First-principles data

r²SCAN+rVV10//rev-vdW-DF2 predicts that the surface reaction Ir(hfac)(CO)2* -> Ir(hfac)(CO)* + CO* over the (211) facet of Ir precovered with 2.2 B per nm² (1.82 nm² cell, hfac: hexafluoroacetylacetonate) (remark: the same calculation in rev-vdW-DF2 missed its lab check on clean surfaces' barriers) has a reaction barrier measured from the adsorbed reactant of 0.14 eV and an Ea,app (from the gas-phase reactant) of -3.75 eV. optB88-vdW//rev-vdW-DF2 gives the reaction NH3* → NH2* + H* on Mo(321) precovered with 7.2 Cl per nm² (1.11 nm² cell) (remark: the same calculation in rev-vdW-DF2 missed its lab check on clean surfaces' barriers) a reaction barrier measured from the adsorbed reactant of 1.09 eV, an activation barrier for the back reaction starting from separately adsorbed products of 1.70 eV and a change in apparent activation energy relative to the clean surface, both measured from the gas phase of 0.40 eV. rev-vdW-DF2 predicts that the elementary step HCOOH* ⟶ HCOO* + H* on a Ru(0001) surface precovered with 4-isopropyltoluene at 0.6 nm⁻² (1.59 nm² cell, cymene: p-cymene) (remark: this method missed its lab check on clean surfaces' barriers) has a reaction barrier measured from the adsorbed reactant of 0.24 eV and an activation barrier for the back reaction starting from separately adsorbed products of 1.33 eV. rev-vdW-DF2 gives the reaction RhCp(CO)2* → RhCp(CO)* + CO* on Rh(211) (remark: this method missed its lab check; a bond is so stretched that an adsorbate may be little more than its pieces; the path may not begin at the reactant's pose; it probably has a faster way to split) a reaction barrier measured from the adsorbed reactant of 0.18 eV. r²SCAN+rVV10//rev-vdW-DF2 gives the reaction CH3CH(CH3)O* → CH3CH(CH2)O* + H* on Si/Ti-terminated C54-TiSi2(131) (axes a < b < c) (remark: the same calculation in rev-vdW-DF2 missed its lab check) a reaction barrier measured from the adsorbed reactant of 1.40 eV. optB88-vdW//rev-vdW-DF2 gives the elementary step Si3H8* → SiH3SiHSiH3* + H* on the Ni/Si-terminated NiSi(111) surface precovered by 1.3 iPr-amd nm⁻² (1.54 nm² cell, iPr-amd: N,N'-diisopropylacetamidinate) (remark: the same calculation in rev-vdW-DF2 missed its lab check on clean surfaces' barriers; an adsorbed state may be short-lived; only a state on top of the layer, and a chemisorbed one may have been missed; it may split as it lands; a lower path, on which other bonds change too, may exist) a reaction barrier measured from the adsorbed reactant of 0.56 eV. rev-vdW-DF2 predicts that the reaction acac* → CH3C(CH)O* + CH3CO* on Co/Si-terminated CoSi2(110) (acac: acetylacetonate) (remark: this method missed its lab check) has a reaction barrier measured from the adsorbed reactant of 0.61 eV. rev-vdW-DF2 gives the reaction Al(CH3)2Cl* → Al(CH3)2* + Cl* on Al-terminated θ-CuAl2(001) precovered with 2.2 dmap per nm² (1.83 nm² cell, dmap: 1-dimethylamino-2-propoxide) (remark: this method missed its lab check on clean surfaces' barriers; the surface itself rearranges; getting through the layer probably has a higher barrier) a reaction barrier measured from the adsorbed reactant of 0.44 eV and an Ea,app (from the gas-phase reactant) of -0.90 eV. optB88-vdW//rev-vdW-DF2 gives CC(O)CC(CF2)O* → CCCC(CF2)O* + O* on Al/Cu-terminated η2-CuAl(001) (axes b < c < a) (remark: the same calculation in rev-vdW-DF2 missed its lab check; the surface itself rearranges) a reaction barrier measured from the adsorbed reactant of 0.97 eV. optB88-vdW//rev-vdW-DF2 gives the AlCl3* → AlCl2* + Cl* step on Al-terminated RuAl(100) at an acetylacetonate (acac) precoverage of 2.5 nm⁻² (1.61 nm² cell, acac: acetylacetonate) (remark: the same calculation in rev-vdW-DF2 missed its lab check on clean surfaces' barriers; the saddle has no imaginary mode on a rigid slab) a reaction barrier measured from the adsorbed reactant of 0.79 eV.